First-principles data

a-SiC:H with 42 at.% H (modeled as Si<sub>40</sub>C<sub>44</sub>H<sub>60</sub>), reaction Si-CH3 + H2 → Si-H + CH4 of one molecule with one Si-CH3 bond, at one 1.88 Å bond picked for a low transition state and for a low product, with the attacked Si bonded to 2 C and 2 Si, and the leaving C to 3 H and 1 Si at angles of 108°, 109° and 114° to the bond, at the transition state by r²SCAN+rVV10 (remark: the glass is a bond-switching model; other bonds change too) => q<sub>Bader</sub>(attacked Si) 1.44 e, net atomic charge of the leaving C from Bader analysis -0.49 e, net atomic charge of the molecule's attacking H from Bader analysis -0.44 e, net Bader charge on the transferring H 0.10 e
a-SiCN:H (39 at.% H, Si<sub>36</sub>N<sub>22</sub>C<sub>28</sub>H<sub>54</sub>), reaction Si-CH3 + HF → Si-F + CH4 of one molecule with one Si-CH3 bond, once the molecule has reacted with one 1.87 Å bond taken as typical, where the attacked silicon was bonded to 2 N and 2 C and the departing carbon to 3 H and 1 Si, making angles of 107°, 111° and 115° with the bond by r²SCAN+rVV10 (remark: the glass is a bond-switching model) => q<sub>Bader</sub>(attacked Si) 3.04 e, q<sub>Bader</sub>(F of the molecule) -0.87 e
porous low-k organosilicate glass (SiCOH) with two methyl groups per three Si atoms (simulated as Si<sub>27</sub>C<sub>18</sub>O<sub>45</sub>H<sub>54</sub>), reaction Si-CH3 + HF → Si-F + CH4 of one molecule with one Si-CH3 bond, at one 1.84 Å bond picked for a low product, with the attacked Si bonded to 3 O and 1 C, and the leaving C to 3 H and 1 Si at angles of 109°, 111° and 113° to the bond, in the product by r²SCAN+rVV10 (remark: the glass is a bond-switching model) => q<sub>Bader</sub>(attacked Si) 3.27 e, q<sub>Bader</sub>(F of the molecule) -0.86 e